Simulation summary

Calculations on the (100) facet of epsilon-dititanium nitride (P4_2/mnm) (t_film = 7.4 Å) with DFT (PBE) yield a surface energy γ of 2.72 J/m2.